Calculated properties

compound & symmetry & functional & remark & enthalpy of formation [eV per atom] & experiment \\
\hline
chalcopyrite ZnSiP2 & - & r2SCAN meta-GGA & - & -0.4 & formation enthalpy -123.9 kJ/mol \\
TiNi4Ga & F-43m & HSE06 hybrid DFT & doubtful: it includes the strain energy of another functional's geometry & -0.3 & - \\
Ag2NiSi & P63/mmc, no. 194 & DFT (PBEsol) & - & 0.0 & - \\
K2ScRuO6 & Fm-3m, no. 225 & r2SCAN+rVV10 & doubtful: it includes the strain energy of another functional's geometry & -2.0 & - \\
La6Te4SO & C2/m & r2SCAN+rVV10 & - & -2.1 & - \\
Ti2TaVC4 & P2/m, no. 10 & DFT (PBEsol) & - & -0.8 & - \\
Ta5Sn & Cmmm, no. 65 & DFT (PBEsol) & - & 0.0 & - \\
PdAg7 & Fm-3m, no. 225 & SG4 & - & 0.0 & - \\
FeCoSn4 & I422 & r2SCAN meta-GGA & doubtful & 0.1 & - \\
Hf2N & P-3m1 & SevenNet-0 (machine-learned potential) & - & -1.4 & - \\
Zn2InN & R-3m, no. 166 & DFT (PBEsol) & - & 0.2 & - \\
Hg6S3Se2Te & R3m & DFT (PBEsol) & - & -0.2 & - \\
RhAsS & P213, no. 198 & DFT-LDA & doubtful: it includes the strain energy of another functional's geometry & -0.8 & - \\
BaAg2SiSe2Te2 & C2 & PET-OMat-S (machine-learned potential) & - & -0.7 & - \\
Ba3ZrAl2O9 & P-3m1, no. 164 & optB88-vdW & - & -3.2 & - \\
SiC & P63/mmc & SevenNet-l3i5 (machine-learned potential) & - & 0.6 & SiC (cubic, beta, F-43m): formation enthalpy -65.3 kJ/mol (298.15 K) \\
SrP & C2/m, no. 12 & PET-OMAD-S (machine-learned potential) & - & -0.9 & - \\
TiCu4ZnAl2 & P4/mmm, no. 123 & SG4 & - & -0.2 & - \\
Cu5Al & F-43m, no. 216 & MS-B86bl & - & 0.0 & - \\
TaCu2 & P63/mmc & optPBE-vdW & - & 0.3 & - \\
Nb2CN & Cmc21, no. 36 & DFT-LDA & - & -1.0 & - \\
NaKZnS2 & P3m1 & HSE06 hybrid DFT & - & -0.7 & - \\
FrZnI3 & P63/mmc, no. 194 & PET-MAD-S 1.6+D3(BJ) (machine-learned potential) & - & -1.3 & - \\
ZrCo3Si2 & P6/mmm & PET-OMat-S (machine-learned potential) & - & -0.7 & - \\